When neutral V_Ga in GaAuMg₂Sr (I4mm) (25-atom cell) is calculated with OFR2, the N(E) within ~0.4 eV of EF is 0.527 states/eV per atom.
We ran r²SCAN on Bi substituting for Nb in NbSi4C5 (P3m1) (1 in 7) and found that its N(E) within ~0.4 eV of EF is 0.185 states/eV per atom.
When a (110) slab of Nb₅Ta₃ (P4/mmm) (6.9 Å film) is calculated with MACE-MPA-0 (machine-learned potential), the surface energy is 2.09 J/m^2.
We ran HSE06 on CsI2Br (Pnma) and found that its calculated maximum gap around the Fermi energy is 2.910 eV and its calculated ε(lowest unoccupied) − ε(highest occupied) is 2.910 eV.
We ran r²SCAN+SOC on a (112̄0) slab of CsIBr₂ (R3̄m) (9.6 Å film) and found that its E_vac − E_CBM is 3.97 eV.
When Ti₂B (C2/m) is calculated with optB88-vdW, the average volume per atom is 13.0 Å3/atom.
We ran r²SCAN+SOC on Sc_Pd (site 1 of 2) in D022 Pd₃Ta (I4/mmm) (1 in 27) and found that its N(E) within ~0.4 eV of EF is 0.441 states/eV per atom.
We ran PBEsol on neutral Mg_Co in CoRuVMg (F4̄3m) (32-atom cell) (remark: doubtful: the average over energy may be far from the value at the Fermi level itself, and can even change the other way) and found that its N(E) within ~0.4 eV of EF is 0.526 states/eV per atom.
We ran LDA on a nanosheet of AlPSiS (P3m1) (3 layers) and found that its orientationally averaged effective hole mass (harmonic average) is 4.424 m0.
When NbTa₃B₄ (Pm3̄m) is calculated with MS-PBEl, the ΔEf is -0.60 eV per atom.
We ran PET-OMat-S (machine-learned potential) on Pb₄Ca₂Te₂Se₃S (Pmmm) and found that its polycrystalline shear modulus in the Voigt-Reuss-Hill approximation is 23.77 GPa, its polycrystalline Young's modulus (Hill) is 60.47 GPa, its maximum zone-centre phonon frequency ω_max of the modelled cell is 220.7 cm-1, its ΔE_mix vs. Pmmm Ca₂Pb₄Te₃Se₃ and Pmmm Ca₂Pb₄Se₃S₃ is 3.665 meV/atom, its Poisson's ratio (Voigt–Reuss–Hill average) is 0.272 and its vL (polycrystal) is 3.417 km s⁻¹.
We ran HSE06+D3 on a nanosheet of ZrS₂Br₂ (C2/m) (2 layers) and found that its calculated Eg is 2.48 eV.